DFT results

monoclinic Cu2MnGeSe3Te (Cm, monoclinic) was studied in vdW-DF (remark: doubtful: it includes the strain energy of another functional's geometry), where its formation energy equals -0.18 eV/atom.
orthorhombic CaMo2O4 (Cmcm, orthorhombic) was studied in r2SCAN, where its lattice constant a equals 3.302 Å, its lattice constant b equals 9.436 Å, its lattice constant c equals 10.14 Å, its density equals 6.219 g/cm³, its mean distance to the nearest neighbour equals 2.098 Å and its mean distance from Ca to its 6 nearest neighbours equals 2.421 Å.
Within HSE06, quaternary Heusler MnCoNiSn (F-43m, cubic) (ε_biax = +0.5% in the (001) plane) is found to have a lowest optical phonon at the zone centre (negative if imaginary) of 185.5 cm⁻¹.
SrY3Zn2 (P4/mmm) (on the lattice of SrCa3Zn2) was studied in r2SCAN, where its density of states within about 0.2 eV of the Fermi level equals 1.302 states/eV per atom, its Drude plasma energy (mean over directions) equals 3.074 eV, its Drude plasma energy (in the basal plane) equals 3.249 eV, its resistivity times mean free path, ρλ (mean over directions) equals 15.42 10⁻¹⁶ Ω m², its resistivity times mean free path, ρλ (in the basal plane) equals 13.90 10⁻¹⁶ Ω m² and its resistivity times mean free path, ρλ (along c) equals 19.70 10⁻¹⁶ Ω m².
Zn2ScIn3O8 (R-3m) was studied in HSE06, where its lowest optical phonon at the zone centre (negative if imaginary) equals 81.22 cm⁻¹.
SrMgZrPt2 (I-4m2) was studied in MACE-MPA-0 (machine-learned potential), where its elastic constant C44 equals 21.20 GPa, its Poisson's ratio (Hill average) equals 0.343, its longitudinal speed of sound in a polycrystal equals 3.441 km/s, its transverse speed of sound in a polycrystal equals 1.681 km/s and its elastic Debye temperature equals 196.4 K.
Within PET-OMAD-S (machine-learned potential), stannite Cu2CdSiTe4 (ε_biax = +0.5% in the (001) plane) is found to have a lowest optical phonon at the zone centre (negative if imaginary) of 40.91 cm⁻¹.
B3 BeS (ε_biax = +2% in the (110) plane) was studied in PET-MAD-S 1.6 (machine-learned potential), where its energy relative to the unstrained cell equals 7.883 meV/atom and its mean in-plane stress, positive in tension equals 4.211 GPa.
SC16 GaAs (Pa-3, cubic) was studied in r2SCAN, where its lowest optical phonon at the zone centre (negative if imaginary) equals 71.41 cm⁻¹, its mean lattice thermal conductivity at 300 K equals 14.50 W/(m K) and its mean lattice thermal conductivity at 300 K with a single isotope of each element equals 14.63 W/(m K). Experimentally, GaAs (zincblende, F-43m) has a thermal conductivity of 44 W/(m K) (298 K).
Within LDA, WRh (P4/mmm) is found to have a lowest optical phonon at the zone centre (negative if imaginary) of 142.1 cm⁻¹.
Within optB88-vdW, tetragonal La2Co4ZnGe3 (P-4m2, tetragonal) is found to have a density of states within about 0.2 eV of the Fermi level of 0.968 states/eV per atom.
Within HSE06, Ag2BaGeCl6 (R3) is found to have a calculated smallest direct gap of 4.321 eV.